Computed values

According to r2SCAN meta-GGA, Sr2MgPd3Ge4 in P-4m2 has a Sr-4d N(EF) per eV per Sr atom of 0.41, a Pd-4d N(EF) per eV per Pd atom of 0.32, a Ge-4s N(EF) per eV per Ge atom of 0.064 and a Ge-4p N(EF) per eV per Ge atom of 0.61.